rev-vdW-DF2 with spin-orbit coupling gives an antiparallel bilayer of CdI2-type PbBr2 in AbC AcB stacking (sites lettered from the bottom, anions in capitals) (remark: not checked against measurements) a mean electrostatic potential at the upper layer's atoms minus the lower's of -24.6 mV. rev-vdW-DF2 with spin-orbit coupling gives an antiparallel bilayer of MgBr2 in AbC AcB stacking (sites lettered from the bottom, anions in capitals) (remark: not checked against measurements) a mean electrostatic potential at the upper layer's atoms minus the lower's of -1.6 mV.